formula; case; method; remark; ¹⁷O quadrupole coupling constant (C_Q) [MHz]
amorphous InGaZnO4 of low density (4.75 g/cm³); "O atom (bonded to 1 In, 1 Ga and 1 Zn; 2.91 Å from the defect) at interstitial H (charge -1; as a hydroxyl; nearest metals Ga at 2.5 Å, Zn at 2.7 Å, In at 2.8 Å, In at 3.1 Å and In at 3.1 Å)"; HSE06 on r2SCAN geometries; "such values missed their lab check; a learned potential made the glass; metals trap two of the electrons, and in HSE06 such forms are almost never as stable as charge +1; includes a lasting rearrangement of the glass; the sign means little, as η is near 1"; 5.36
amorphous In-Ga-Zn oxide (In:Ga:Zn = 2:1:2); "O atom (bonded to 2 In and 2 Zn; 2.77 Å from the defect) at interstitial H (charge -1; as a hydroxyl; nearest metals Zn at 2.4 Å, Zn at 2.4 Å, Zn at 2.6 Å, In at 2.9 Å and In at 3.0 Å)"; LAK on r2SCAN geometries; "such values missed their lab check; a learned potential made the glass; it may ionize in a larger cell; metals trap two of the electrons, and in HSE06 such forms are almost never as stable as charge +1; includes a lasting rearrangement of the glass"; 2.21